Simulation summary

* Cu₂LaSn₂ [P4/nmm]: r2SCAN density 7.78 g/cm3, formation energy ΔE_cp relative to the most competing phases -22 meV atom⁻¹, energy of cohesion 4.15 eV atom⁻¹, density of states at the Fermi level 0.36 per eV per atom
* CuSe₄TaTl₂ [Fddd]: PBE density 6.59 g/cm3, formation energy ΔE_cp relative to the most competing phases 23 meV atom⁻¹, energy of cohesion 3.82 eV atom⁻¹
* pyrite platinum diphosphide: r2SCAN density 9.10 g/cm3, formation energy ΔE_cp relative to the most competing phases -352 meV atom⁻¹, energy of cohesion 4.94 eV atom⁻¹; vs experiment: density 9.25 g/cm³ (pyrite type, 298 K)
* Ba₂O₆SnTi [Amm2]: r²SCAN+rVV10 density 6.62 g/cm3, formation energy ΔE_cp relative to the most competing phases 2 meV atom⁻¹, energy of cohesion 5.99 eV atom⁻¹
* sodium manganese trichloride (NaMnCl₃) [R3̄]: r²SCAN+U+rVV10 density 2.67 g/cm3, formation energy ΔE_cp relative to the most competing phases 4 meV atom⁻¹; vs experiment: density 2.62 g/cm³ (ilmenite type, 293 K, immersion in toluene)
* CdSb2Se4 [R-3m]: r²SCAN+rVV10 density 6.13 g/cm3, formation energy ΔE_cp relative to the most competing phases 21 meV atom⁻¹, energy of cohesion 2.93 eV atom⁻¹
* AuCsPt₂Te₄ [Cmmm]: PBE density 6.24 g/cm3, formation energy ΔE_cp relative to the most competing phases 124 meV atom⁻¹, energy of cohesion 3.45 eV atom⁻¹
* ZrTiN2 [P4/mmm]: PBEsol density 6.49 g/cm3, density of states at the Fermi level 0.40 per eV per atom